Computed values

triclinic Al3 Ru5 Ti2 in No. 2, Cd substituting for Al (site 1 of 2), on 1 of 9 sublattice sites | DFT (PBEsol) | density of states N(E) averaged over approximately EF ± 0.4 eV: 0.662 states/eV per atom
tetragonal C4 Ti3 W1 in No. 139 | HSE12s | theoretical band gap: 0.00 eV
tetragonal Co1 Mn1 Te2 in No. 115, sheet, layer number N = 1 | PBEsol+DMFT | largest long-lived d-shell local moment in the paramagnetic state: 3.189 Bohr magnetons | largest equal-time local magnetic moment of any d shell: 3.434 Bohr magnetons
trigonal Ir1 La1 O6 Sb1 in No. 149, neutral native O interstitial, 27-atom supercell | DFT (r2SCAN) | density of states N(E) averaged over approximately EF ± 0.4 eV: 0.179 states/eV per atom | degree of spin polarisation around EF: -69.01 % | total magnetic moment per cell: 3 Bohr magnetons | largest atomic spin magnetic moment: 0.540 Bohr magnetons
tetragonal Ca8 Y1(001) surface in No. 139, 8.2 Å thick | hybrid DFT (HSE06) | density of states N(E) averaged over approximately EF ± 0.2 eV: 0.916 states/eV per atom
hexagonal niobium disulfide (NbS2) in No. 187 | HSE06+D3(BJ) (remark: doubtful: it includes the strain energy of another functional's geometry) | ΔEf: -1.24 eV per atom [lab value: NbS2 (phase not stated): formation enthalpy -356 kJ/mol (298.15 K)]
orthorhombic Ru5 V3(100) surface in No. 55, 7.8 Å thick | hybrid DFT (HSE06) | density of states N(E) averaged over approximately EF ± 0.2 eV: 0.470 states/eV per atom
monoclinic Ba1 Ca1 La2 Rh1 in No. 10 | hybrid DFT (HSE06) | density of states N(E) averaged over approximately EF ± 0.4 eV: 0.780 states/eV per atom
L10 CoPt, Au substituting for Co, on 1 of 16 sublattice sites | r²SCAN+rVV10 (remark: doubtful: the cells may be in different spin or electronic states, so their differences needn't come from the stated change) | density of states N(E) averaged over approximately EF ± 0.4 eV: 0.734 states/eV per atom | degree of spin polarisation around EF: -58.41 %
tetragonal Ir3 Ru1 Sc4 in No. 139, neutral Ru vacancy, 32-atom supercell | DFT (r2SCAN) | density of states N(E) averaged over approximately EF ± 0.4 eV: 0.318 states/eV per atom
Sc2InAlN4 in Cmmm, Zn substituting for Al, 1 in 6 | DFT (r2SCAN) | theoretical largest energy gap near the Fermi level: 1.389 eV | theoretical energy separation between the highest filled and lowest empty states: 0.000 eV
orthorhombic Ag1 Cl3 Na2(100) surface in No. 71, 7.9 Å thick | hybrid DFT (HSE06) | theoretical band gap: 3.77 eV